Computed values

With r2SCAN, we obtain for Sr3In8Ga3 [Immm] a wavelength of the reflectance dip of 650 nm and a reflectance R(λ_dip) of 62 %.
With r2SCAN, we obtain for Cu3Al [Pnma] a wavelength of the reflectance dip of 460 nm and a reflectance R(λ_dip) of 40 %.
With r2SCAN, we obtain for CaPtCuSi₂ [I-4m2] a wavelength of the reflectance dip of 440 nm and a reflectance R(λ_dip) of 34 %.
With r2SCAN, we obtain for Ti2NbSnN [Cmcm] a wavelength of the reflectance dip of 440 nm and a reflectance R(λ_dip) of 44 %.
Calculations on HfCuGaAl [Pmmm] with r2SCAN yield a wavelength of the reflectance dip of 570 nm and a reflectance R(λ_dip) of 47 %.
Calculations on Mg₄AgIn₃ [P4/mmm] with r2SCAN yield a wavelength of the reflectance dip of 440 nm and a reflectance R(λ_dip) of 77 %.
Calculations on Y₂Os₂Ge₂B [C2/m] with r2SCAN yield a wavelength of the reflectance dip of 620 nm and a reflectance R(λ_dip) of 39 %.
Calculations on MnRuAl₂ [P4/mmm] with r2SCAN yield a wavelength of the reflectance dip of 600 nm and a reflectance R(λ_dip) of 49 %.
With r2SCAN, we obtain for TiV₄Cr [P4/mmm] a wavelength of the reflectance dip of 580 nm and a reflectance R(λ_dip) of 52 %.
Calculations on Ti3CSe3 [P21/m] with r2SCAN yield a wavelength of the reflectance dip of 430 nm and a reflectance R(λ_dip) of 36 %.
With r2SCAN, we obtain for Sc₆N₅ [C2/m] a wavelength of the reflectance dip of 510 nm and a reflectance R(λ_dip) of 21 %.
Calculations on Fe₅Rh [Cmmm] with r2SCAN yield a wavelength of the reflectance dip of 430 nm and a reflectance R(λ_dip) of 51 %.
With r2SCAN, we obtain for Y₂RuAg₂ [I4/mmm] a wavelength of the reflectance dip of 390 nm and a reflectance R(λ_dip) of 39 %.
With r2SCAN, we obtain for LaAg₂Zn₁₀ [Fmmm] a wavelength of the reflectance dip of 660 nm and a reflectance R(λ_dip) of 69 %.
With r2SCAN, we obtain for Tl₂Ba₂AgO₆ [C2/m] a wavelength of the reflectance dip of 730 nm and a reflectance R(λ_dip) of 8 %.
With r2SCAN+rVV10, we obtain for La₆As₃SeS₂ [C2/m] a wavelength of the reflectance dip of 390 nm and a reflectance R(λ_dip) of 24 %.
With r2SCAN+rVV10, we obtain for Ca₂Sc₂Bi₂As [I4/mmm] a wavelength of the reflectance dip of 400 nm and a reflectance R(λ_dip) of 42 %.
Calculations on Sc4MgRhIr2 [R-3m] with r2SCAN yield a wavelength of the reflectance dip of 440 nm and a reflectance R(λ_dip) of 33 %.
With r2SCAN+rVV10, we obtain for La6In2NF [Fm-3m] a wavelength of the reflectance dip of 540 nm and a reflectance R(λ_dip) of 55 %.
With r2SCAN, we obtain for La₂Cu₄GaAl₃ [P-4m2] a wavelength of the reflectance dip of 470 nm and a reflectance R(λ_dip) of 48 %.
With r2SCAN, we obtain for BaCuAg [P-6m2] a wavelength of the reflectance dip of 480 nm and a reflectance R(λ_dip) of 45 %.
Calculations on Ti3C2 MXene [P63/mmc] with r2SCAN yield a wavelength of the reflectance dip of 420 nm and a reflectance R(λ_dip) of 41 %.
Calculations on TiPd₄Al₃ [R-3m] with r2SCAN yield a wavelength of the reflectance dip of 400 nm and a reflectance R(λ_dip) of 35 %.
With r2SCAN, we obtain for Er₃NiAl₃Ge₂ [P-62m] a wavelength of the reflectance dip of 570 nm and a reflectance R(λ_dip) of 47 %.
Calculations on NiCuZnAl [P4mm] with r2SCAN yield a wavelength of the reflectance dip of 530 nm and a reflectance R(λ_dip) of 38 %.
Calculations on Sr2Cu3ZnSn4 [P-4m2] with r2SCAN yield a wavelength of the reflectance dip of 570 nm and a reflectance R(λ_dip) of 39 %.
Calculations on Hf3Zr3TaN8 [R-3m] with r2SCAN yield a wavelength of the reflectance dip of 470 nm and a reflectance R(λ_dip) of 4 %.
Calculations on La₃Y₄S₈ [C2/m] with r2SCAN yield a wavelength of the reflectance dip of 430 nm and a reflectance R(λ_dip) of 7 %.
With r2SCAN, we obtain for TaCoRhGa [F-43m] a wavelength of the reflectance dip of 420 nm and a reflectance R(λ_dip) of 48 %.
With r2SCAN, we obtain for SrMgCu₂Ga₂ [P-3m1] a wavelength of the reflectance dip of 540 nm and a reflectance R(λ_dip) of 47 %.
Calculations on CaMgPd2Ge2 [P-3m1] with r2SCAN yield a wavelength of the reflectance dip of 390 nm and a reflectance R(λ_dip) of 28 %.
With r2SCAN, we obtain for Sr₂PdIn₆ [P-3m1] a wavelength of the reflectance dip of 420 nm and a reflectance R(λ_dip) of 52 %.